First-principles data

We ran r2SCAN+rVV10 on Cl<sub>4</sub>Cs<sub>2</sub>F<sub>2</sub>Pt (space group I4/mmm, #139) and found that its volume is 26.6 Å³/atom.

When weberite O<sub>7</sub>Sb<sub>2</sub>Sr<sub>2</sub> is calculated with r2SCAN meta-GGA, the volume is 13.6 Å³/atom.

We ran r2SCAN+rVV10 on Ba2AgInTe5 (space group Cmc21) and found that its volume is 37.1 Å³/atom.

We ran r2SCAN+rVV10 on C<sub>18</sub>H<sub>10</sub>Cl<sub>6</sub>N<sub>4</sub> (space group C2/c, #15) and found that its volume is 12.3 Å³/atom.

When C8H12BrN3O3S (space group P21) is calculated with r2SCAN+rVV10, the volume is 9.7 Å³/atom.

We ran r2SCAN meta-GGA on Nb4InC2O (space group P-6m2) and found that its volume is 13.7 Å³/atom.

When Li<sub>4</sub>NiO<sub>6</sub>Pt (space group C2, #5) is calculated with r2SCAN+U, the volume is 8.6 Å³/atom.

When C<sub>22</sub>H<sub>26</sub>N<sub>4</sub>O<sub>4</sub> (space group P-1, #2) is calculated with r2SCAN+rVV10, the volume is 8.7 Å³/atom.

We ran r2SCAN meta-GGA on Pd<sub>8</sub>PtTe<sub>2</sub> (space group C2/m, #12) and found that its volume is 16.7 Å³/atom.

When Fe<sub>4</sub>PdRh<sub>3</sub> (space group P4/mmm, #123) is calculated with r2SCAN meta-GGA, the volume is 13.5 Å³/atom.

We ran r2SCAN meta-GGA on CaFeIrSi<sub>2</sub> (space group I-4m2, #119) and found that its volume is 16.2 Å³/atom.

We ran r2SCAN meta-GGA on GeMoSi (space group P4/nmm, #129) and found that its volume is 15.0 Å³/atom.

We ran r2SCAN+rVV10 on Rb2SrPbCl6 (space group P21/c) and found that its volume is 32.5 Å³/atom.

When C16H11NOS2 (space group P-1) is calculated with r2SCAN+rVV10, the volume is 10.5 Å³/atom.

When O<sub>4</sub>PtRu (space group Cmmm, #65) is calculated with r2SCAN meta-GGA, the volume is 10.7 Å³/atom.

We ran r2SCAN meta-GGA on ScNaFr2F6 (space group Fm-3m) and found that its volume is 18.0 Å³/atom.